DFT results

a parallel bilayer of MoS2 in AbA BcB stacking (sites lettered from the bottom, anions in capitals, doped by two symmetric gates, carriers at 300 K, atoms held fixed) was studied in LDA (remark: not checked against measurements), where its carrier fraction in layer 1 (counted from the bottom) at 0.3×10¹³ cm⁻² electron doping equals 0.62, its carrier fraction in layer 2 (counted from the bottom) at 0.3×10¹³ cm⁻² electron doping equals 0.38, its carrier fraction in layer 1 (counted from the bottom) at 1×10¹³ cm⁻² electron doping equals 0.61, its carrier fraction in layer 2 (counted from the bottom) at 1×10¹³ cm⁻² electron doping equals 0.39, its carrier fraction in layer 1 (counted from the bottom) at 3×10¹³ cm⁻² electron doping equals 0.59 and its carrier fraction in layer 2 (counted from the bottom) at 3×10¹³ cm⁻² electron doping equals 0.41. Within LDA, a pair of In2S3 monolayers isostructural with α-In2Se3 and stacked fourfold side to fourfold side as AcBbA (lower) and BcCaB (upper) (sites labeled bottom to top, uppercase for anions, carriers induced equally by top and bottom gates, Fermi-Dirac occupations at 300 K, frozen geometry) (remark: not checked against measurements) is found to have a carrier fraction in layer 1 (counted from the bottom) at 0.3×10¹³ cm⁻² electron doping of 0.48, a carrier fraction in layer 2 (counted from the bottom) at 0.3×10¹³ cm⁻² electron doping of 0.52, a carrier fraction in layer 1 (counted from the bottom) at 1×10¹³ cm⁻² electron doping of 0.48, a carrier fraction in layer 2 (counted from the bottom) at 1×10¹³ cm⁻² electron doping of 0.52, a carrier fraction in layer 1 (counted from the bottom) at 3×10¹³ cm⁻² electron doping of 0.48 and a carrier fraction in layer 2 (counted from the bottom) at 3×10¹³ cm⁻² electron doping of 0.52. a parallel bilayer of WS2 on MoS2 in AbA CaC stacking (sites lettered from the bottom, anions in capitals, strained to a common lattice, doped by two symmetric gates, carriers at 300 K, atoms held fixed) was studied in LDA (remark: not checked against measurements), where its carrier fraction in layer 1 (counted from the bottom) at 0.3×10¹³ cm⁻² electron doping equals 0.65, its carrier fraction in layer 2 (counted from the bottom) at 0.3×10¹³ cm⁻² electron doping equals 0.35, its carrier fraction in layer 1 (counted from the bottom) at 1×10¹³ cm⁻² electron doping equals 0.63, its carrier fraction in layer 2 (counted from the bottom) at 1×10¹³ cm⁻² electron doping equals 0.37, its carrier fraction in layer 1 (counted from the bottom) at 3×10¹³ cm⁻² electron doping equals 0.61 and its carrier fraction in layer 2 (counted from the bottom) at 3×10¹³ cm⁻² electron doping equals 0.39. a 4-layer stack of H-MoTe2 in AbA BcB CaC AbA stacking (sites labeled bottom to top, uppercase for anions, carriers induced equally by top and bottom gates, Fermi-Dirac occupations at 300 K, frozen geometry) was studied in rev-vdW-DF2 with spin-orbit coupling (remark: not checked against measurements), where its carrier fraction in layer 1 (counted from the bottom) at 0.3×10¹³ cm⁻² electron doping equals 0.34, its carrier fraction in layer 2 (counted from the bottom) at 0.3×10¹³ cm⁻² electron doping equals 0.41, its carrier fraction in layer 3 (counted from the bottom) at 0.3×10¹³ cm⁻² electron doping equals 0.21, its carrier fraction in layer 4 (counted from the bottom) at 0.3×10¹³ cm⁻² electron doping equals 0.05, its carrier fraction in layer 1 (counted from the bottom) at 1×10¹³ cm⁻² electron doping equals 0.33 and its carrier fraction in layer 2 (counted from the bottom) at 1×10¹³ cm⁻² electron doping equals 0.38. Within rev-vdW-DF2 with spin-orbit coupling, a bilayer of WSSe (Se-W-S from the bottom) on WSSe (S-W-Se from the bottom) in AbA BcB stacking (sites lettered from the bottom, anions in capitals, doped by two symmetric gates, carriers at 300 K, atoms held fixed) (remark: not checked against measurements) is found to have a carrier fraction in layer 1 (counted from the bottom) at 0.3×10¹³ cm⁻² electron doping of 0.58, a carrier fraction in layer 2 (counted from the bottom) at 0.3×10¹³ cm⁻² electron doping of 0.42, a carrier fraction in layer 1 (counted from the bottom) at 1×10¹³ cm⁻² electron doping of 0.57, a carrier fraction in layer 2 (counted from the bottom) at 1×10¹³ cm⁻² electron doping of 0.43, a carrier fraction in layer 1 (counted from the bottom) at 3×10¹³ cm⁻² electron doping of 0.56 and a carrier fraction in layer 2 (counted from the bottom) at 3×10¹³ cm⁻² electron doping of 0.44. a parallel bilayer of WS2 in AbA BcB stacking (sites lettered from the bottom, anions in capitals, doped by two symmetric gates, carriers at 300 K, atoms held fixed) was studied in LDA (remark: not checked against measurements), where its carrier fraction in layer 1 (counted from the bottom) at 0.3×10¹³ cm⁻² electron doping equals 0.61, its carrier fraction in layer 2 (counted from the bottom) at 0.3×10¹³ cm⁻² electron doping equals 0.39, its carrier fraction in layer 1 (counted from the bottom) at 1×10¹³ cm⁻² electron doping equals 0.60, its carrier fraction in layer 2 (counted from the bottom) at 1×10¹³ cm⁻² electron doping equals 0.40, its carrier fraction in layer 1 (counted from the bottom) at 3×10¹³ cm⁻² electron doping equals 0.58 and its carrier fraction in layer 2 (counted from the bottom) at 3×10¹³ cm⁻² electron doping equals 0.42. an antiparallel PtS2 homobilayer with the stacking sequence AbC AcB (sites labeled bottom to top, uppercase for anions, carriers induced equally by top and bottom gates, Fermi-Dirac occupations at 300 K, frozen geometry) was studied in r²SCAN+rVV10 (remark: not checked against measurements), where its carrier fraction in layer 1 (counted from the bottom) at 0.3×10¹³ cm⁻² electron doping equals 0.40, its carrier fraction in layer 2 (counted from the bottom) at 0.3×10¹³ cm⁻² electron doping equals 0.60, its carrier fraction in layer 1 (counted from the bottom) at 1×10¹³ cm⁻² electron doping equals 0.41, its carrier fraction in layer 2 (counted from the bottom) at 1×10¹³ cm⁻² electron doping equals 0.59, its carrier fraction in layer 1 (counted from the bottom) at 3×10¹³ cm⁻² electron doping equals 0.42 and its carrier fraction in layer 2 (counted from the bottom) at 3×10¹³ cm⁻² electron doping equals 0.58. bilayer 3R-MoSe2 with stacking sequence AbA-BcB from bottom to top (sites labeled bottom to top, uppercase for anions, carriers induced equally by top and bottom gates, Fermi-Dirac occupations at 300 K, frozen geometry) was studied in rev-vdW-DF2 with spin-orbit coupling (remark: not checked against measurements), where its carrier fraction in layer 1 (counted from the bottom) at 0.3×10¹³ cm⁻² electron doping equals 0.58, its carrier fraction in layer 2 (counted from the bottom) at 0.3×10¹³ cm⁻² electron doping equals 0.42, its carrier fraction in layer 1 (counted from the bottom) at 1×10¹³ cm⁻² electron doping equals 0.58, its carrier fraction in layer 2 (counted from the bottom) at 1×10¹³ cm⁻² electron doping equals 0.42, its carrier fraction in layer 1 (counted from the bottom) at 3×10¹³ cm⁻² electron doping equals 0.56 and its carrier fraction in layer 2 (counted from the bottom) at 3×10¹³ cm⁻² electron doping equals 0.44. Within r²SCAN+rVV10, an antiparallel bilayer of SnSe2 in AbC AcB stacking (sites lettered from the bottom, anions in capitals, doped by two symmetric gates, carriers at 300 K, atoms held fixed) (remark: not checked against measurements) is found to have a carrier fraction in layer 1 (counted from the bottom) at 0.3×10¹³ cm⁻² electron doping of 0.38, a carrier fraction in layer 2 (counted from the bottom) at 0.3×10¹³ cm⁻² electron doping of 0.62, a carrier fraction in layer 1 (counted from the bottom) at 1×10¹³ cm⁻² electron doping of 0.39, a carrier fraction in layer 2 (counted from the bottom) at 1×10¹³ cm⁻² electron doping of 0.61, a carrier fraction in layer 1 (counted from the bottom) at 3×10¹³ cm⁻² electron doping of 0.43 and a carrier fraction in layer 2 (counted from the bottom) at 3×10¹³ cm⁻² electron doping of 0.57.